A neutral ruthenium antisite on the phosphorus site (RuP) in Ru2BaBP in #107 (25-atom cell, μi = μi(pure element)) was studied in HSE (remark: doubtful: it includes the strain energy of another functional's geometry), where its formation enthalpy equals 6.33 eV.
A neutral missing indium atom (VIn) (site 3 of 5) in Ga2In5P3As4 in #8 (42-atom cell, μi = μi(pure element)) was studied in TM (remark: doubtful: it includes the strain energy of another functional's geometry), where its formation enthalpy equals 3.61 eV.